Calculated properties

Calculations on a neutral missing antimony atom in Cu<sub>4</sub>PdSb [F-43m] (24-atom cell) with DFT-HSE06 yield a density of states within about 0.4 eV of the Fermi level of 0.291 states/eV per atom.
With optB88-vdW, we obtain for La4BiAs2 [P21/m] a density of states within about 0.4 eV of the Fermi level of 0.812 states/eV per atom.
Calculations on HfTiV2O8 [Cmmm] with DFT-PBEsol yield a net moment of 0.17 μB per atom.
With DFT-PBEsol, we obtain for Ir<sub>3</sub>RuNb<sub>2</sub> [P2/m] (remark: doubtful: it relaxed to a cell whose proportions differ from the given one's by over 8%) a density of states within about 0.4 eV of the Fermi level of 0.544 states/eV per atom.
Calculations on SnGe4C [Cm] with OFR2 yield a density of states within about 0.4 eV of the Fermi level of 0.118 states/eV per atom.
Calculations on a neutral missing vanadium atom (next to 1 Ti and 7 V) in V<sub>7</sub>Ti [R-3m] (32-atom cell, Ti-rich) with DFT-HSE06 (remark: doubtful: it includes the strain energy of another functional's geometry) yield a defect formation energy of 1.55 eV.
With r2SCAN+SOC, we obtain for Zr5Sn3N [P63/mcm] a density of states within about 0.4 eV of the Fermi level of 0.501 states/eV per atom.
Calculations on Sr2Au3Zn4Sn [P-4m2] with PET-OMat-S (machine-learned potential) yield a bulk modulus of 59 GPa.